Cu₂PO₄F (C2/c, no. 15) by r²SCAN -> conduction-band effective mass along b 12 m0, electron effective mass m_e* at 7° from a 46 m0
TlKRb₂Br₄ (P2/m, no. 10) by r²SCAN+rVV10 -> conduction-band effective mass along b 0.40 m0, electron m* at 9° relative to the a–b plane normal 0.61 m0, electron effective mass m_e* at 9° from a 1.5 m0
KZn₄P₃O₁₂ (Pccn, no. 56) by r²SCAN -> electron effective mass along [001] 0.48 m0, electron effective mass along [100] 0.50 m0, conduction-band effective mass along b 0.52 m0
VKCs₂OF₅ (I4mm, no. 107) by r²SCAN+U -> ab-plane effective electron mass 9.8 m0, electron effective mass along [001] 13 m0
HfP₂S₈ (P4̄n2, no. 118) by r²SCAN+rVV10 -> ab-plane effective electron mass 8.2 m0, electron effective mass along [001] 0.96 m0
MgBr₂·9H₂O (C2/c, no. 15) by r²SCAN+rVV10 -> conduction-band effective mass along b 0.44 m0, effective mass of electrons normal to the (100) plane 0.44 m0, electron effective mass along [001] 0.45 m0
RuAcLiH₆ (P6̄m2, no. 187) by r²SCAN -> ab-plane effective electron mass 2.0 m0, electron effective mass along [001] 0.67 m0
AgRb₃S₂ (R3̄c, no. 167) by r²SCAN+rVV10 -> ab-plane effective electron mass 0.58 m0, electron effective mass along [001] 0.30 m0
KSnC₂O₄F (P2₁/c, no. 14) by r²SCAN+rVV10 -> conduction-band effective mass along b 2.4 m0, effective mass m_n* for electrons 18° away from the c axis 3.2 m0, electron effective mass at 18° from the normal to the bc plane 6.6 m0
V₂Al₄O₉ (P3̄c1, no. 165) by r²SCAN+U -> ab-plane effective electron mass 18 m0, electron effective mass along [001] 2.5 m0
C₁₃H₁₅N₃O₃ (Cc, no. 9) by r²SCAN+rVV10 -> effective mass m_n* for electrons 17° away from the c axis 4.2 m0, conduction-band effective mass along b 12 m0, electron effective mass at 17° from the normal to the bc plane 16 m0
GeSi₂As₃ (C2/m, no. 12) by r²SCAN+rVV10 -> electron m* at 20° relative to the a–b plane normal 0.24 m0, conduction-band effective mass along b 0.37 m0, conduction-band effective mass at 6° from [101̄] 1.5 m0